First-principles data

Task: estimate the vdW-DF result for ZnSiN2 in R3m, No. 160.
Answer: bulk modulus 152 GPa

Task: estimate the DFT (PBEsol) result for CoPtNiAl3 in P4mm, No. 99.
Answer: bulk modulus 190 GPa

Q: What does DFT (PBEsol) give for TiTaWC3 in I4mm, No. 107?
A: The bulk modulus is 332 GPa.

Q: What does MACE-MPA-0 (machine-learned potential) give for LaCd2Ge2 in P-3m1, No. 164?
A: The bulk modulus is 56 GPa.

Q: What does DFT (PBEsol) give for PbFBr in P4/nmm?
A: The bulk modulus is 47 GPa.

Task: estimate the DFT (PBEsol) result for Pd2GeSi in P4/mmm, No. 123.
Answer: bulk modulus 130 GPa

Task: estimate the PET-OMAD-S (machine-learned potential) result for CaAl2Si2-type BaCd2As2 in P-3m1.
Answer: bulk modulus 47 GPa

Q: What does DFT (PBEsol) give for L12 NbZn3?
A: The bulk modulus is 139 GPa.